Simulation summary

- ClN2PTa2 [Pc]: GGA-PBE a 6.012 angstrom, lattice parameter b 5.333 angstrom, cell parameter along the c axis 5.563 angstrom, calculated density 8.692 g/cm3, mean distance to the closest neighbouring atom 2.224 angstrom, lattice parameter β (conventional cell) 102.1 degrees
- alpha-O3W [P4/ncc]: GGA-PBEsol (remark: doubtful: it includes the strain energy of another functional's geometry) relative total energy (P1 phase taken as zero) -36.76 meV atom⁻¹
- Pb2ZrSnO6 [Pmm2]: r²SCAN ΔH_f -2.14 eV per atom
- HITi [P6_3/mmc]: SevenNet-0 (machine-learned potential) (remark: without LO-TO splitting) top zone-centre optical mode 2576 1/cm
- C3Ge3Si5Ta [P3m1]: LDA (VWN) computed band gap 0.00 eV
- CuLuO2 [R-3m], 1.5 GPa: GGA-PBEsol average volume per atom 14.2 Å³/atom
- NiPt [P-6m2]: LDA average volume per atom 12.7 Å³/atom
- MoS2Se2W [Cm], +3.6% [001] uniaxial strain, lateral dimensions fixed: rVV10 conduction-band effective mass 0.79 m0